Calculated properties

V4CrRu3 [No. 123] by LDA (VWN) -> density of states within about 0.2 eV of the Fermi level 1.060 states/eV per atom
SrMgGa4 [No. 191] by PBEsol -> density of states within about 0.2 eV of the Fermi level 0.448 states/eV per atom
Pd6InGe [No. 69] by r2SCAN -> density of states within about 0.2 eV of the Fermi level 0.447 states/eV per atom
Rh4CuAl5 [No. 123], biaxially strained by +1.2% in the (001) plane by SOGGA11 (remark: doubtful) -> density of states within about 0.2 eV of the Fermi level 0.313 states/eV per atom
RuPt2AgIr4 [No. 166], keeping the RuPt2AgCu4 lattice by r2SCAN -> density of states within about 0.2 eV of the Fermi level 0.861 states/eV per atom, spin polarisation near the Fermi level 18.51 %, largest spin moment on one atom 1.472 μB
TiNb6Pb [No. 38] by SCAN+rVV10 -> density of states within about 0.2 eV of the Fermi level 1.001 states/eV per atom
K2BiRuO6 [Fm-3m], on the lattice of K2NbRuO6 by LDA -> density of states within about 0.2 eV of the Fermi level 0.403 states/eV per atom, spin polarisation near the Fermi level 31.77 %, largest spin moment on one atom 1.508 μB
SnTiMoS6 [No. 156], keeping the SnZrMoS6 lattice by HSE06 -> density of states within about 0.2 eV of the Fermi level 0.164 states/eV per atom
Nb2Mo5 [No. 139] by HSE12s -> density of states within about 0.2 eV of the Fermi level 0.402 states/eV per atom
WSnPtS6 [No. 156] by r2SCAN+rVV10 -> density of states within about 0.2 eV of the Fermi level 0.162 states/eV per atom
AuCd-type MoPt, +3% (001) biaxial strain, out-of-plane dimension fixed by HSE06 -> density of states within about 0.2 eV of the Fermi level 0.505 states/eV per atom, mean Fermi velocity 4.757 10⁵ m/s
ZrRuMnAl [No. 216] by LDA -> density of states within about 0.2 eV of the Fermi level 1.090 states/eV per atom, mean Fermi velocity 1.879 10⁵ m/s, spin polarisation near the Fermi level -82.92 %, largest spin moment on one atom 1.701 μB